clean (111) surface of iridium, C atom (bonded to 2 H, N and C; one of 4 alike) of intact adsorbed Hf(NEtMe)4, θ = 0.63 nm⁻²
functional: r²SCAN ΔSCF on r²SCAN+rVV10 geometries
remark: not checked against measurements
initial-state part of the C 1s shift (relative to C bonded to 2 H, N and C in gaseous Hf(NEtMe)4, after adding the adsorbate-free surface's work function): 1.66 eV